Formula & Symmetry & Theory & Result \\
\hline
scandium nickel silicide Sc$_{2}$NiSi$_{2}$ & P4/mbm & DFT (r2SCAN) & mean Bader basin volume (Sc) 11.2 Å³; mean Bader basin volume (Ni) 17.9 Å³; mean Bader basin volume (Si) 19.5 Å³ \\
barium copper phosphide BaCu$_{4}$P$_{2}$ & Cmmm & DFT (r2SCAN) & shear modulus 32.8 GPa; Young's modulus 85.9 GPa; Poisson ratio 0.31; density 6.21 g/cm³; hydrostatic bulk modulus 75.8 GPa; universal anisotropy index 1.4 \\